DFT results

| compound | space group | system | functional | density ρ [g/cm³] | E<sub>coh</sub> [eV per atom] |
|---|---|---|---|---|---|
| Cs<sub>2</sub>Ge<sub>11</sub> | Ama2 | no spin | DFT (r2SCAN) | 5.49 | 3.49 |